Simulation summary

Compound; Symmetry; System; Functional; Result
hexagonal ZrO; P-62m; -; DFT-LDA; DOS within ~0.2 eV of E_F 0.057 states/eV per atom
Ti2Pt; I4/mmm; -; BEEF-vdW; "DOS within ~0.2 eV of E_F 0.619 states/eV per atom; average band velocity magnitude at E_F 4.520 10⁵ m/s; isotropic shear modulus μ (Hill approximation) 74.47 GPa; modulus of elasticity (Hill average) 192.9 GPa; stiffness matrix element C11 238.3 GPa; stiffness matrix element C12 120.8 GPa"
PdAu2Zn; I-4m2; -; HSE06 hybrid DFT; "DOS within ~0.2 eV of E_F 0.203 states/eV per atom; average band velocity magnitude at E_F 13.23 10⁵ m/s"
MgPtZn; Amm2; -; DFT-LDA; DOS within ~0.2 eV of E_F 0.284 states/eV per atom
Ti2MoAl; Fm-3m; -; optB88-vdW+SOC; DOS within ~0.2 eV of E_F 0.715 states/eV per atom
PdCu4Bi; F-43m; on the lattice of PdCu4Sb; SCAN; DOS within ~0.2 eV of E_F 0.359 states/eV per atom
TiTa3Nb2C3; P3m1; -; r2SCAN meta-GGA; DOS within ~0.2 eV of E_F 0.453 states/eV per atom
B2 NiMn; -; uniaxially strained by +4.5% along [001], zero transverse strain; DFT-LDA; "DOS within ~0.2 eV of E_F 0.789 states/eV per atom; average band velocity magnitude at E_F 3.283 10⁵ m/s; spin polarisation in the vicinity of the Fermi level -59.62 %; largest atomic spin magnetic moment 3.424 μB"